Calculated properties

When PdHf2Sb3 (space group P-4m2, no. 115) is calculated with r2SCAN meta-GGA, the elongation of the equilibrium shape is 1, the flatness of the equilibrium shape is 1.318, the share of the equilibrium shape on its main form of face is 37 %, the mean surface energy of the equilibrium shape is 0.90 J/m², the formation energy of a 5 nm particle is -0.375 eV per atom and the sphericity of the equilibrium shape is 0.93.
When SnCaO3 (space group R-3, no. 148) is calculated with r2SCAN+rVV10, the elongation of the equilibrium shape is 1, the flatness of the equilibrium shape is 1.26, the share of the equilibrium shape on its main form of face is 33 %, the mean surface energy of the equilibrium shape is 1.32 J/m², the formation energy of a 5 nm particle is -2.416 eV per atom and the sphericity of the equilibrium shape is 0.94.
When Pb3Co2Fe (space group Pmma, no. 51) is calculated with r2SCAN meta-GGA, the elongation of the equilibrium shape is 1.01, the flatness of the equilibrium shape is 1.12, the mean surface energy of the equilibrium shape is 0.656 J/m², the formation energy of a 5 nm particle is 0.448 eV per atom and the sphericity of the equilibrium shape is 0.94.
We ran r2SCAN meta-GGA on Al2Hf3 (space group P4/mbm, no. 127) and found that its elongation of the equilibrium shape is 1, its flatness of the equilibrium shape is 1.03, its share of the equilibrium shape on its main form of face is 29 %, its mean surface energy of the equilibrium shape is 2.00 J/m², its formation energy of a 5 nm particle is -0.064 eV per atom and its sphericity of the equilibrium shape is 0.96.
We ran r2SCAN+rVV10 on 1:2 ordered perovskite Nb2MgBa3O9 and found that its elongation of the equilibrium shape is 1, its flatness of the equilibrium shape is 1.231, its share of the equilibrium shape on its main form of face is 52 %, its mean surface energy of the equilibrium shape is 1.29 J/m², its formation energy of a 5 nm particle is -3.147 eV per atom and its sphericity of the equilibrium shape is 0.93.
We ran r2SCAN meta-GGA on Y4Ba3O9 (space group R32, no. 155) and found that its elongation of the equilibrium shape is 1.052, its flatness of the equilibrium shape is 1, its share of the equilibrium shape on its main form of face is 49 %, its mean surface energy of the equilibrium shape is 0.95 J/m², its formation energy of a 5 nm particle is -3.326 eV per atom and its sphericity of the equilibrium shape is 0.92.
When CdAuNa14 (space group P4/mmm, no. 123) is calculated with r2SCAN+rVV10 (remark: with most of the surface rearranged), the elongation of the equilibrium shape is 1, the flatness of the equilibrium shape is 1.002, the mean surface energy of the equilibrium shape is 0.29 J/m², the formation energy of a 5 nm particle is 0.052 eV per atom and the sphericity of the equilibrium shape is 0.96.
When V5TaC3 (space group C2/m, no. 12) is calculated with r2SCAN meta-GGA, the elongation of the equilibrium shape is 1.02, the flatness of the equilibrium shape is 1.08, the mean surface energy of the equilibrium shape is 2.89 J/m², the formation energy of a 5 nm particle is -0.222 eV per atom and the sphericity of the equilibrium shape is 0.96.
When Ti4TaAl3 (space group P4/mmm) is calculated with r2SCAN meta-GGA, the elongation of the equilibrium shape is 1.05, the flatness of the equilibrium shape is 1, the mean surface energy of the equilibrium shape is 1.96 J/m², the formation energy of a 5 nm particle is -0.078 eV per atom and the sphericity of the equilibrium shape is 0.93.
We ran r2SCAN meta-GGA on Y2O4 (space group C2/m, no. 12) and found that its elongation of the equilibrium shape is 1.138, its flatness of the equilibrium shape is 1, its share of the equilibrium shape on its main form of face is 58 %, its mean surface energy of the equilibrium shape is 1.02 J/m², its formation energy of a 5 nm particle is -3.113 eV per atom and its sphericity of the equilibrium shape is 0.84.
When Fe6VGe (space group P4/mmm, no. 123) is calculated with r2SCAN meta-GGA, the elongation of the equilibrium shape is 1, the flatness of the equilibrium shape is 1.07, the mean surface energy of the equilibrium shape is 2.21 J/m², the formation energy of a 5 nm particle is 0.138 eV per atom and the sphericity of the equilibrium shape is 0.97.
When LaSeF (space group P6_3/mmc, no. 194) is calculated with r2SCAN meta-GGA, the elongation of the equilibrium shape is 1.2, the flatness of the equilibrium shape is 1, the share of the equilibrium shape on its main form of face is 40 %, the mean surface energy of the equilibrium shape is 0.68 J/m², the formation energy of a 5 nm particle is -3.233 eV per atom and the sphericity of the equilibrium shape is 0.95.
When Cd2AgLi9 (space group P-1, no. 2) is calculated with r2SCAN+rVV10, the elongation of the equilibrium shape is 1.02, the flatness of the equilibrium shape is 1.01, the mean surface energy of the equilibrium shape is 0.678 J/m², the formation energy of a 5 nm particle is -0.029 eV per atom and the sphericity of the equilibrium shape is 0.96.
When BiSn2Ga (space group I-42d, no. 122) is calculated with r2SCAN+rVV10, the elongation of the equilibrium shape is 1, the flatness of the equilibrium shape is 1.03, the mean surface energy of the equilibrium shape is 0.59 J/m², the formation energy of a 5 nm particle is 0.210 eV per atom and the sphericity of the equilibrium shape is 0.93.
When WHgO4 (space group C2/c, no. 15) is calculated with r2SCAN meta-GGA, the elongation of the equilibrium shape is 1.818, the flatness of the equilibrium shape is 1.01, the share of the equilibrium shape on its main form of face is 47 %, the mean surface energy of the equilibrium shape is 0.46 J/m², the formation energy of a 5 nm particle is -1.650 eV per atom and the sphericity of the equilibrium shape is 0.86.
We ran r2SCAN meta-GGA on TaScN2 (space group P6_3/mmc, no. 194) and found that its elongation of the equilibrium shape is 1.2, its flatness of the equilibrium shape is 1, its share of the equilibrium shape on its main form of face is 37 %, its mean surface energy of the equilibrium shape is 2.567 J/m², its formation energy of a 5 nm particle is -1.650 eV per atom and its sphericity of the equilibrium shape is 0.95.
We ran r2SCAN meta-GGA on InSc3O2 (space group Pmmn, no. 59) and found that its elongation of the equilibrium shape is 1.2, its flatness of the equilibrium shape is 1.063, its share of the equilibrium shape on its main form of face is 34 %, its mean surface energy of the equilibrium shape is 1.09 J/m², its formation energy of a 5 nm particle is -2.139 eV per atom and its sphericity of the equilibrium shape is 0.93.
When ZrTa3N6 (space group P21/m) is calculated with r2SCAN meta-GGA, the elongation of the equilibrium shape is 1.15, the flatness of the equilibrium shape is 1.36, the share of the equilibrium shape on its main form of face is 33.5 %, the mean surface energy of the equilibrium shape is 1.48 J/m², the formation energy of a 5 nm particle is -1.242 eV per atom and the sphericity of the equilibrium shape is 0.87.
We ran r2SCAN meta-GGA on Sc2RbCl6 (space group C2/m, no. 12) and found that its elongation of the equilibrium shape is 1.31, its flatness of the equilibrium shape is 1.11, its share of the equilibrium shape on its main form of face is 37 %, its mean surface energy of the equilibrium shape is 0.19 J/m², its formation energy of a 5 nm particle is -2.318 eV per atom and its sphericity of the equilibrium shape is 0.90.
We ran r2SCAN meta-GGA on Sm2BaO4 (space group Pnma, no. 62) and found that its elongation of the equilibrium shape is 1.132, its flatness of the equilibrium shape is 1.11, its share of the equilibrium shape on its main form of face is 24 %, its mean surface energy of the equilibrium shape is 1.01 J/m², its formation energy of a 5 nm particle is -3.344 eV per atom and its sphericity of the equilibrium shape is 0.93.
We ran r2SCAN meta-GGA on Nb2Te (space group P4/nmm, no. 129) and found that its elongation of the equilibrium shape is 1, its flatness of the equilibrium shape is 11.35, its share of the equilibrium shape on its main form of face is 85 % and its sphericity of the equilibrium shape is 0.42.
We ran r2SCAN meta-GGA on Co3Ca4O10 (space group P2_1/c, no. 14) and found that its elongation of the equilibrium shape is 1.1, its flatness of the equilibrium shape is 1.14, its share of the equilibrium shape on its main form of face is 30 %, its mean surface energy of the equilibrium shape is 0.93 J/m², its formation energy of a 5 nm particle is -2.067 eV per atom and its sphericity of the equilibrium shape is 0.89.
We ran r2SCAN+rVV10 on BiLa3O (space group Pm-3m, no. 221) and found that its elongation of the equilibrium shape is 1, its flatness of the equilibrium shape is 1, its mean surface energy of the equilibrium shape is 0.916 J/m², its formation energy of a 5 nm particle is -1.529 eV per atom and its sphericity of the equilibrium shape is 0.96.
We ran r2SCAN meta-GGA on CrSc3O6 (space group R-3, no. 148) and found that its elongation of the equilibrium shape is 1, its flatness of the equilibrium shape is 1.06, its mean surface energy of the equilibrium shape is 1.553 J/m², its formation energy of a 5 nm particle is -3.364 eV per atom and its sphericity of the equilibrium shape is 0.92.